DFT results

DFT (LDA) gives NbSi5C6 (P3m1) a density of electronic states g(E) within roughly 0.4 eV on either side of the Fermi level of 0.202 states/eV per atom.
DFT-PBEsol gives GaAlPBi (Pmm2) a cell volume per atom of 25 Å3/atom.
AM05 gives a sheet of NbSSe (-1.5% biaxial strain in its plane) (remark: doubtful) an electron work function of 5.6 eV.
DFT-PBE gives GeTaCSn (Pmm2) a formation energy of 0.6 eV/atom.
DFT-PBEsol predicts that cubic terbium dihydride (under biaxial strain of -1.5% in the (111) plane) (remark: not the ground state; doubtful: the cells may differ in a second way, such as a distortion that only some of them made, so their differences needn't come from the stated change) has a density of electronic states g(E) within roughly 0.2 eV on either side of the Fermi level of 3.265 states/eV per atom.
DFT-PBEsol gives CoPtNi6 (P4/mmm) a cell volume per atom of 11 Å3/atom.
DFT (LDA) predicts that SnGe (F-43m) (at 1.5 GPa) has a cell volume per atom of 27 Å3/atom.
SevenNet-0 (machine-learned potential) gives Zr4GeAlC2 (P-6m2) a formation energy of -0.8 eV/atom.